Calculated properties

Within DFT (r2SCAN), antimony impurity atoms dissolved in hexagonal WC (tungsten carbide) (P$\bar{6}$m2) (element-rich limits at μ$_i$ = μ$_i$(pure element) or where a vacancy formation energy reaches zero, other compounds neglected) (remark: this method missed its lab check) is found to have an equilibrium activation energy of diffusion by W vacancies, from its most stable site (W-rich) of 9.93 eV, an equilibrium activation energy of diffusion by C vacancies, from its most stable site (W-rich) of 8.19 eV, an equilibrium activation energy of diffusion by W vacancies, from its most stable site (C-rich) of 9.47 eV and an equilibrium activation energy of diffusion by C vacancies, from its most stable site (C-rich) of 9.58 eV.